At the PBEsol on HSE06 geometries level, the Mn_Ga–N_i center in alpha-gallium mononitride (charge -1, spin 2, about Cs symmetry, nucleus: Mn with 5 N at 1.92 to 2.12 Å, part of the defect and with the most spin) (remark: not checked against measurements) shows a quadrupole coupling eQVzz/h of ⁵⁵Mn of 30.6 MHz.
At the rev-vdW-DF2 level, Rh(chd) adsorbed on Rh(100) (chd: 1,3-cyclohexadiene) shows a shortest bond from adsorbate Rh to surface Rh of 2.48 Å, a shortest bond from adsorbate C to surface Rh of 2.15 Å, a longest Rh-C bond length within the adsorbate of 2.17 Å and a longest C-C bond length within the adsorbate of 1.54 Å.
At the LAK on r²SCAN geometries level, an O atom (bonded to 1 In, 1 Ga and 1 Zn; 1.85 Å from the defect) at interstitial H (charge -1; as a hydroxyl; nearest metals Ga at 2.4 Å, Ga at 2.8 Å, Zn at 2.8 Å, In at 2.9 Å and In at 3.1 Å) in In-Ga-Zn oxide (amorphous, 2:3:1 metal atomic ratio) (remark: such values missed their lab check; a learned potential made the glass; it may ionize in a larger cell; metals trap two of the electrons, and in HSE06 such forms are almost never as stable as charge +1; includes a lasting rearrangement of the glass) shows a quadrupole coupling C_Q of ¹⁷O of 2.76 MHz.
According to r²SCAN on r²SCAN+rVV10 geometries, a surface Zn atom (bonded to 3 O, and to C of the adsorbate; 0.3 Å above the adsorbate-free surface's top heavy atom) beside the adsorbed product of the step InMe3 → InMe2* + Me* on clean (10-10) surface of wurtzite ZnO (at a coverage of 0.75/nm²) (remark: the product may have lower forms) has a Bader charge of Zn (ground state) of 1.08 e and a Bader charge of Zn (with the core hole, counting its charge) of 1.66 e.
At the r²SCAN+rVV10 level, the removal of one surface atom as NH3(g) on H-adsorbed NbN(100) (θ = 15.5 H/nm², initially adsorbate-free surface) (cell area 0.78 nm²) (remark: not checked against measurements; a rebuilt layer, which a real surface needn't reach; an upper bound) shows a removal energy (at the easiest site found, with any ligands taken from the surface) of 1.51 eV.
At the GGA-PBEsol level, interstitial N at the metastable form of the coincidence interface of tetragonal MoSi2(110) with O-terminated α-quartz SiO2(0001) (1 solute per 1.59 nm², 9:7 surface unit cell match, twist angle 19°, SiO2 strain 4.4% and 4%) (remark: the same calculation in r2SCAN missed its lab check; an idealized interface, with no sites tried inside the SiO2; the partner has distorted; the clean interface may be only metastable; the fracture surfaces are metastable; the conductor would break within itself first; the bare oxygen-rich face may have a lower form) shows a Rice-Wang change in the work of separation per solute atom (negative if embrittling) (solute on the MoSi2 fracture surface) of 0.71 eV.
According to ωB97X-D3(BJ), the transition state of the gas-phase reaction CoCp2 + Si(NH2)4 → Co(NH2)Cp + Si(NH2)3(cyclo[CHCHCHCHCH]) (doublet path; second reactant: a molecular model of an amino group; surface modeled: silicon nitride) (remark: another of the model's groups binds in the highest saddle, which may lie too low) has a Co-C distance (breaking bond) of 3.08 Å, a Co-C Mayer bond order (breaking bond) of 0.06, a Si-N distance (breaking bond) of 1.80 Å, a Si-N Mayer bond order (breaking bond) of 0.92, a Co-N distance (forming bond) of 1.99 Å and a Co-N Mayer bond order (forming bond) of 0.56.
At the HSE06 at r²SCAN's lattice level, the F_O–Si_Y center in cubic yttrium sesquioxide (Ia-3) (charge +2, C1 symmetry, local vibrational mode: the highest of 4, mainly a stretch of O-Si) (remark: its lab check passed, but had no case like this) shows a harmonic wavenumber of 798 cm-1.
According to r²SCAN+rVV10//rev-vdW-DF2, bond scission in adsorbed CH3CH(CH3)NH2 yielding CH3CH(CH3)NH* + H* on the Ni/Si termination of NiSi(010) (Miller indices for b < a < c) (remark: not checked against measurements) has a reaction energy (each species adsorbed separately) of -0.39 eV.
At the rev-vdW-DF2 level, O absorbed interstitially just under the Si-terminated TaSi2(10-12) surface (least strongly bound atom of the O adlayer (9.8 nm⁻², 10 per cell), lowest-energy site at a depth of 2.15 to 4.3 Å, other adatoms remaining on the surface) shows a vibrational frequency of O in the fixed host (lowest of three modes) of 272 cm⁻¹, a vibrational frequency of O in the fixed host (middle of three modes) of 304 cm⁻¹ and a vibrational frequency of O in the fixed host (highest of three modes) of 710 cm⁻¹.
According to r²SCAN molecular dynamics, a recoil event initiated on the sulfur sublattice of moly disulfide (2H polytype, 3 Mo bonds, 150-atom cell, 0 K, lattice relaxed with r2SCAN+rVV10, recoil direction [-0.11 -0.89 1 -0.55], 104° from a bond, straight path passing 1.1 Å from the S atom 4.7 Å ahead) has a farthest excursion of the struck atom (after a recoil of 6.91 eV) of 1.92 Å, a farthest excursion of the struck atom (after a recoil of 8.29 eV) of 2.51 Å, a farthest excursion of the struck atom (after a recoil of 9.95 eV) of 2.85 Å, a farthest excursion of the struck atom (after a recoil of 11.9 eV) of 5.06 Å, a farthest excursion of the struck atom (after a recoil of 13.1 eV) of 4.82 Å and a farthest excursion of the struck atom (after a recoil of 14.3 eV) of 5.31 Å.
At the GGA-PBEsol level, a 4-atom In cluster on TiN(111), with a full layer of F in the places of the next N (lowest form found, unreacted with the surface) (remark: the same calculation in r2SCAN+rVV10 missed its lab check; a larger cell may hold a lower, longer shape; an idealized termination) shows an energy to detach one atom as an isolated adatom of 1.29 eV.